DFT results

compound	symmetry	case	theory	remark	result
Si(111), with one H on each top Si atom	-	etch step (*Si)Ge(OH)3 + HF(g) + H2O(g) → *SiH + GeF(OH)3(g) + H2O(g) (HF breaking the last Ge-Si back bond, with H2O as the proton's relay), 1.15 nm² cell	rev-vdW-DF2//r2SCAN+rVV10	r2SCAN+rVV10 missed its lab check on barriers	intrinsic barrier from the adsorbed state 2.30 eV; transition-state energy relative to the separated reactants 1.17 eV; barrier for the reverse step, starting from the adsorbed products 1.82 eV
wurtzite GaN doped with 33.3% Sc on the cation sites	-	(0001) film, equibiaxial strain +1%, one SQS realization, cell contents Ga32Sc16N48	HSE06 on r2SCAN+rVV10 geometries	this method missed its lab check	calculated VBM–CBM gap (counting any defect levels) 3.58 eV
In-Ga-Zn oxide (amorphous, 2:1:3 metal atomic ratio)	-	H atom (neighbours Zn at 1.74 Å (which has 3 O), In at 1.79 Å (4 O); nearest O at 2.54 and 2.85 Å) at an O vacancy holding one H (charge +1; as H on metal; the missing O was bonded to 2 In and 2 Zn; nearest metals In at 1.9 Å, Zn at 1.9 Å, In at 2.4 Å, Zn at 2.4 Å and Zn at 3.7 Å)	DFT (r2SCAN)	such values missed their lab check, which had only other elements; a learned potential made the glass	²H NMR quadrupolar coupling parameter C_Q 0.062 MHz; ηQ 0.33
α-Al2O3(0001), hydroxylated, 15.3 bridging OH groups/nm²	-	reaction O-H* + ZnEt2 → O-ZnEt* + C2H6 (first ligand exchange), surface supercell of 1.37 nm²	r2SCAN+rVV10	-	R(H-C) in the transition-state geometry, new bond 1.33 Å; R(Zn-O) in the transition-state geometry, new bond 2.76 Å; d(O–H) at the TS (bond cleaved) 1.34 Å; d(Zn–C) at the TS (bond cleaved) 2.21 Å; lower bound on the magnitude of the imaginary frequency at the transition state 968 1/cm
electron-attachment-induced cleavage of vapor-phase CuCl(PF3) into neutral Cu(PF3) and the atomic chlorine anion	-	-	B2GP-PLYP-D3(BJ)//ωB97X-D3(BJ)	not checked against measurements	reaction threshold energy from thermochemistry at 0 K 1.52 eV
cubic indium(III) phosphide	F-43m, cubic	triaxial tension, σ1 = σ2 = σ3	DFT (r2SCAN)	-	ρv² of the softest acoustic branch in the long-wave limit (mean linear strain ε = 12%) 16.1 GPa
bilayer of PtSSe (S-Pt-Se from the bottom) on H-MoTe2 in AbA AbC stacking	-	stacking sequence read from the bottom up, capital letters denote anions, lattice-matched by strain	HSE06-D3(BJ) on r2SCAN+rVV10 geometries	not checked against measurements; sensitive to the layer spacing, which this method didn't relax	relative energy vs. AbA BcA stacking 214.52 meV per unit cell
bare Ru(0001)	-	reaction TaCl5 → TaCl4* + Cl* (dissociative adsorption), 1.01 nm² cell	r2SCAN+rVV10	-	d(Ta–Cl) at the TS (bond cleaved) 3.06 Å; lower bound on the magnitude of the imaginary frequency at the transition state 21 1/cm
4H-silicon carbide	-	complex of a P substitutional on C and the C vacancy (PC–VC), 4H polytype, charge 0, spin 1/2, on the hexagonal site of C and the quasi-cubic site of C, about Cs symmetry, nucleus: Si with 2 C at 1.95 Å, 1 P at 2.26 Å and 1 Si at 2.37 Å, 2.83 Å from the atom with the most spin	DD-PBE0 on HSE06 geometries	this charge is never the stable one	site spin magnetisation (Voronoi-cell integration) 0.113 electrons
dissociative attachment of an electron to an isolated HfF4(thf) molecule to give HfF3(thf) and an atomic fluorine anion	-	thf: tetrahydrofuran	r2SCAN-D4//ωB97X-D3(BJ)	not checked against measurements	reaction threshold energy from thermochemistry at 0 K 3.69 eV
the gas-phase dissociative ionization e⁻ + Ru(EtCp)(CO) → Ru(CO)⁺ + EtCp + 2 e⁻	-	-	PBE0-D3(BJ)//ωB97X-D3(BJ)	not checked against measurements	reaction threshold energy from thermochemistry at 0 K 11.08 eV
wurtzite AlN doped with 8.33% Y on the cation sites	-	film orientation (0001), -2% biaxial strain, single quasi-random Al44Y4N48 supercell, mono-domain	r2SCAN+rVV10	-	piezoelectric tensor component e33 at fixed internal coordinates -0.57 C m⁻²; internal-strain contribution to the piezoelectric constant e33 1.89 C m⁻²; clamped-ion elastic stiffness constant c33 473 GPa
amorphous InGaZnO4	-	O atom (bonded to 2 In, 1 Ga and 1 Zn; to 1 In, 1 Ga and 1 Zn without the defect; 3.30 Å from the defect) at interstitial H (charge -1; as a hydroxyl; nearest metals Ga at 2.2 Å, Zn at 2.4 Å, Ga at 2.4 Å, In at 2.9 Å and Ga at 3.0 Å)	DFT (r2SCAN)	not checked against measurements; a learned potential made the glass; metals trap two of the electrons, and in HSE06 such forms are almost never as stable as charge +1; includes a lasting rearrangement of the glass; without the cell's charged background, about 0.2 eV higher per unit of positive charge; with the core hole its sign may differ	initial-state chemical shift of the O 1s binding energy from its mean in the defect-free film -0.53 eV; initial-state O 1s core-level shift (CLS) from the same atom's binding energy in the pristine structure 0.05 eV
the gas-phase dissociation ZnEt(NEt2)⁺ → Zn(NEt2) + C2H5⁺	-	-	ωB97M-V//ωB97X-D3(BJ)	not checked against measurements	ΔE_diss(0 K) 3.91 eV
gas-phase dissociation AlCpH2⁻ (rearranged) → AlCpH⁻ (rearranged) + H	-	-	ωB97M-V//ωB97X-D3(BJ)	not checked against measurements; the ion is at best metastable	ΔE_diss(0 K) 2.19 eV
unsupported orthorhombic TiO2(110) film (α-PbO2 type, Pbcn, 3 cation layers)	-	indexing cell: 4.5 × 5.5 × 4.9 Å, adsorbates: none	one-shot HSE06 on r2SCAN+rVV10 orbitals and geometries	not checked against measurements	γ_surf (mean of both faces) 0.96 J/m2
the gas-phase dissociative ionization e⁻ + GaO(OH) → Ga(OH)⁺ + O + 2 e⁻	-	-	CCSD(T)//ωB97X-D3(BJ)	not checked against measurements	reaction threshold energy from thermochemistry at 0 K 12.95 eV
amorphous In-Ga-Zn oxide (In:Ga:Zn = 5:1:6)	-	O atom (neighbours In at 2.02 Å (which has 5 O), In at 2.19 Å (6 O), In at 2.20 Å (7 O); 2.93 Å from the defect) at an O vacancy (charge +2; the missing O was bonded to 1 In and 3 Zn; nearest metals Zn at 1.8 Å, Zn at 2.4 Å, Zn at 2.5 Å, Zn at 2.9 Å and In at 3.2 Å), 1 eV broadening, energy scale calibrated to ZnO's measured peak	LAK with a full core hole on r2SCAN geometries	such values missed their lab check; a learned potential made the glass	oxygen K-edge XAS onset (0.25 Mb cross-section threshold) 530.40 eV; center of gravity of the O K-edge absorption from 528 to 548 eV 538.39 eV; X-ray absorption peak energy Ep (O K edge, 1st of 3 peaks) 532.7 eV; O K-edge XAS peak position (peak 2 of 3) 537.9 eV; O K-edge absorption peak energy (3rd of 3 peaks) 545.1 eV
Co(0001) (clean surface)	-	Si atom (in Cl2Si; bonded to 2 Cl, and to 3 Co of the surface) of reacted Si2Cl6 (split into Cl3Si2 (on Co) and 3 × Cl (on Co)), adsorption density 1.19 nm⁻²	RPBE ΔSCF on r2SCAN+rVV10 geometries	not checked against measurements; other products may be lower	Si 2p3/2 CLS (reference: Si bonded to 3 Cl and Si in Si2Cl6 gas, adsorbate-free surface WF added) -3.51 eV
second intermediate in the aqueous cleavage of the Si-N bond of Si(NH2)F2-NH2 (a cluster model of silicon nitride) by water	-	3 further explicit waters, in pure water, associative path; at this point: adduct	ωB97M-V/SMD//B3LYP-D4	-	Wiberg bond index (WBI) for the Si-N bond to the departing group 0.70; intrinsic atomic orbital partial charge on the central silicon atom 1.87 e; leaving-nitrogen IAO charge -1.01 e; Si-O WBO (newly formed bond) 0.61
In-Ga-Zn oxide (amorphous, 1:1:2 metal atomic ratio)	-	O atom (neighbours Zn at 1.96 Å (which has 4 O), In at 2.05 Å (4 O), In at 2.14 Å (5 O); 2.45 Å from the defect) at an O vacancy (charge +2; the missing O was bonded to 2 In and 1 Ga; nearest metals In at 2.2 Å, Ga at 2.5 Å, In at 2.5 Å, Zn at 3.4 Å and In at 3.9 Å)	DFT (r2SCAN)	such values missed their lab check; a learned potential made the glass; includes a lasting rearrangement of the glass	¹⁷O quadrupole coupling constant (C_Q) 5.18 MHz; ηQ 0.57
Tc–La pair (neutral atoms, isolated)	-	head-on impact, CM-frame energies, lowest electronic state obtained	scalar-relativistic CCSD(T)	not checked against measurements	closest-approach distance at 1 eV 1.759 Å; closest-approach distance at 3 eV 1.706 Å; closest-approach distance at 10 eV 1.593 Å; closest-approach distance at 30 eV 1.426 Å; closest-approach distance at 100 eV 1.196 Å; closest-approach distance at 300 eV 0.968 Å
bare TiN(100) versus amorphous Al2O3 with 7.2 OH per nm²	-	initial uptake of tricarbonyl(cycloheptatriene)molybdenum with no inhibitor, precursor pressure of 10 Pa	transition-state theory on optB88-vdW//r2SCAN+rVV10 (no better than guessing on published processes)	r2SCAN+rVV10 missed its lab check on sticking probabilities; first steps on ideal surfaces, not a film's selectivity; one patch of a glass that a learned potential made; the slab has a lower form; this approach missed its lab check on selectivity; uptake on TiN(100) may be too high	log₁₀ of the uptake-rate ratio of TiN(100) to Al2O3 at 150 °C 9.0; log₁₀ of the uptake-rate ratio of TiN(100) to Al2O3 at 250 °C 8.4; log₁₀ of the uptake-rate ratio of TiN(100) to Al2O3 at 350 °C 7.3
reaction Ni(CH2CCH2)* → Ni* + CH2CCH2* on Ni-terminated δ-Ni2Si(100) (axes b < a < c)	-	-	harmonic transition-state theory on RPBE//rev-vdW-DF2	-	log10 k_fwd (s⁻¹) at 200 °C 8.8; log10 k_fwd (s⁻¹) at 300 °C 9.5; log10 k_fwd (s⁻¹) at 400 °C 10.0; log₁₀(k_−1/s⁻¹), reverse step, per site with θ = 1 for each reacting adsorbate, T = 300 °C 9.7